First-principles data

With HSE06 ΔSCF on r2SCAN+rVV10 geometries, we obtain for a C atom (in C4H10AlO; bonded to 3 H and Al) of reacted AlMe2(OiPr) (split into C4H10AlClO (with Cl from the slab, with no bond to the surface) and CH3 (on Ge)) on Si0.5Ge0.5(100)(2×1) surface with one chlorine atom bonded to each end of every dimer (0.82 nm⁻² coverage) (remark: not checked against measurements; one random arrangement of the alloy; other products may be lower) a core-level C 1s binding-energy shift (relative to C bonded to 3 H and Al in gaseous AlMe2(OiPr)) of -0.46 eV.